With r²SCAN+rVV10, we obtain for the reaction Hf(NMe2)4 → C8H23HfN4* + H* (by C-H scission; Hf(NMe2)4 = tetrakis(dimethylamido)hafnium) at a full inhibitor layer of 1,3-dimethylimidazol-2-ylidene (bound by IMe → C5H7N2* + ½ H2; 3.4 per nm²) on bare W(110) (1.48 nm² cell) a Bader charge of the reacting W atom at the transition state of 0.21 e, a Bader charge of the reacting C atom at the transition state of 0.17 e and a Bader charge of the reacting H atom at the transition state of -0.26 e.